* FeSi-type RuSi (space group P213), (001) surface, 9.5 Å film: DFT-LDA work function φ 4.90 eV